amorphous Si₃N₄ surface with 4.3 NH₂ nm⁻² and 4.3 NH nm⁻², N,N-dimethylaniline adsorbed, 1.16 nm² cell, gas at 10 Pa | transition-state theory on ωB97M-V//r2SCAN+rVV10 (remark: not checked against measurements; one patch of a glass that a learned potential made; the reference surface relaxed to a lower form; the slab has a lower form) | base-10 logarithm of the equilibrium fractional coverage of the intact adsorbate at 250 °C, without reactions: -5.6
bare (110) face of tungsten, tetrakis(dimethylamido)hafnium adsorbed on a full inhibitor layer of ethanethiol (bound by EtSH → C2H5S* + ½ H2; 6.1 per nm²), 1.48 nm² cell, gas at 10 Pa | transition-state theory on rev-vdW-DF2//r2SCAN+rVV10 (remark: not checked against measurements; with estimated vibrations) | base-10 logarithm of the equilibrium fractional coverage of the intact adsorbate at 250 °C, without reactions: -12.0
a-Al₂O₃ with a surface OH coverage of 7.2 per nm², MoCl5 adsorbed on a full inhibitor layer of isopropanol (bound by iPrOH + OH* → C3H7O* + H2O; 3.6 per nm²), less one molecule per cell,, 1.11 nm² cell, gas at 10 Pa | transition-state theory on HSE06-D3(BJ)//r2SCAN+rVV10 (remark: not checked against measurements; one patch of a glass that a learned potential made; the slab has a lower form; with estimated vibrations) | base-10 logarithm of the equilibrium fractional coverage of the intact adsorbate at 400 °C, without reactions: -8.5
bare Ru(0001), MoO2Cl2 adsorbed on a full inhibitor layer of ethanol (bound by EtOH → C2H5O* + ½ H2; 5.7 per nm²), 1.57 nm² cell, gas at 10 Pa | transition-state theory on r2SCAN+rVV10 (remark: not checked against measurements; the adsorbed precursor is ionized, so this holds only at about one per cell; with estimated vibrations) | base-10 logarithm of the equilibrium fractional coverage of the intact adsorbate at 400 °C, without reactions: -8.0
bare Cu(111), (cyclopentadienyl)tris(dimethylamido)hafnium adsorbed on a full inhibitor layer of 1-hexyne (bound by BuCCH → C6H9* + ½ H2; 6.1 per nm²), less one molecule per cell,, 1.48 nm² cell, gas at 10 Pa | transition-state theory on optB88-vdW//r2SCAN+rVV10 (remark: not checked against measurements; with estimated vibrations) | base-10 logarithm of the equilibrium fractional coverage of the intact adsorbate at 250 °C, without reactions: -7.0
a-SiO₂ with a surface OH coverage of 4.1 per nm², MoO2Cl2 adsorbed on a full inhibitor layer of methanesulfonic acid (bound by MeSO3H + OH* → CH3SO3* + H2O; 3.4 per nm²), 1.45 nm² cell, gas at 10 Pa | transition-state theory on HSE06-D3(BJ)//r2SCAN+rVV10 (remark: not checked against measurements; one patch of a glass that a learned potential made; the slab has a lower form; with estimated vibrations) | base-10 logarithm of the equilibrium fractional coverage of the intact adsorbate at 400 °C, without reactions: -8.0
monoclinic ZrO₂(1̄11), hydroxylated (4.5 bridging OH per nm²), tricarbonyl(trimethylenemethane)ruthenium adsorbed on a full inhibitor layer of aniline (bound by aniline + OH* → C6H6N* + H2O; 2.3 per nm²), 1.33 nm² cell, gas at 10 Pa | transition-state theory on HSE06-D3(BJ)//r2SCAN+rVV10 (remark: not checked against measurements; with estimated vibrations) | base-10 logarithm of the equilibrium fractional coverage of the intact adsorbate at 250 °C, without reactions: -4.8
Si₀.₅Ge₀.₅(100)(2×1) at 1 ML H coverage (one H on each dimer atom), Si2H6 adsorbed, 1.22 nm² cell, gas at 10 Pa | transition-state theory on rev-vdW-DF2//r2SCAN+rVV10 (remark: not checked against measurements; one random arrangement of the alloy) | base-10 logarithm of the equilibrium fractional coverage of the intact adsorbate at 250 °C, without reactions: -8.8
clean (100)-oriented TiN surface, diethylzinc adsorbed, 1.16 nm² cell, gas at 10 Pa | transition-state theory on rev-vdW-DF2//r2SCAN+rVV10 (remark: not checked against measurements) | base-10 logarithm of the equilibrium fractional coverage of the intact adsorbate at 250 °C, without reactions: -5.0
bare (110) face of molybdenum, H2 adsorbed on a full inhibitor layer of hexafluoroacetylacetone (enol) (bound by Hhfac → C5HO2F6* + ½ H2; 2.6 per nm²), 1.54 nm² cell, gas at 10 Pa | transition-state theory on optB88-vdW//r2SCAN+rVV10 (remark: r2SCAN+rVV10 missed its lab check on layers' densities and losses) | base-10 logarithm of the equilibrium fractional coverage of the intact adsorbate at 250 °C, without reactions: -7.8
bare C54-TiSi2(001), ethanol adsorbed, 1.57 nm² cell, gas at 10 Pa | transition-state theory on optB88-vdW//r2SCAN+rVV10 (remark: not checked against measurements; the slab has a lower form) | base-10 logarithm of the equilibrium fractional coverage of the intact adsorbate at 250 °C, without reactions: -1.2
a-Ta₂O₅ with a surface OH coverage of 4.7 per nm², MoCl5 adsorbed, 1.27 nm² cell, gas at 10 Pa | transition-state theory on optB88-vdW//r2SCAN+rVV10 (remark: not checked against measurements; includes a surface proton's move; one patch of a glass that a learned potential made; the slab has a lower form) | base-10 logarithm of the equilibrium fractional coverage of the intact adsorbate at 250 °C, without reactions: 0.0
a-HfO₂ with a surface OH coverage of 6.7 per nm², tetrakis(dimethylamido)hafnium adsorbed on a full inhibitor layer of bis(dimethylamino)dimethylsilane (bound by SiMe2(NMe2)2 + H* → SiC4H12N* + C2H7N; 1.7 per nm²), 1.19 nm² cell, gas at 10 Pa | transition-state theory on HSE06-D3(BJ)//r2SCAN+rVV10 (remark: not checked against measurements; one patch of a glass that a learned potential made; with estimated vibrations) | base-10 logarithm of the equilibrium fractional coverage of the intact adsorbate at 250 °C, without reactions: -6.2
bare Si(100) in the p(2×2) buckled-dimer reconstruction, methylsilane adsorbed, 1.18 nm² cell, gas at 10 Pa | transition-state theory on rev-vdW-DF2//r2SCAN+rVV10 (remark: this method missed its lab check on desorption) | base-10 logarithm of the equilibrium fractional coverage of the intact adsorbate at 250 °C, without reactions: -6.7